Q: What does HISS give for a (001)-oriented surface of monoclinic Fe<sub>2</sub>Pt<sub>2</sub>Pd<sub>5</sub> in C2/m, No. 12 (7.8 Å thick)?
A: The theoretical band gap is 0.00 eV.

Task: estimate the r²SCAN+D3(BJ) result for W2STe3 in Pm.
Answer: volume 24.7 Å³/atom

Q: What does rMGGAC give for orthorhombic Ga<sub>2</sub>AlN<sub>2</sub>As in Imm2, No. 44?
A: The theoretical band gap is 0.00 eV.

Q: What does B3PW91 give for a neutral Te vacancy (site 7 of 7) in MgZn7SeTe7 in Cm (32-atom cell)?
A: The theoretical widest gap near the Fermi level is 2.418 eV and the theoretical gap between filled and empty levels is 2.418 eV.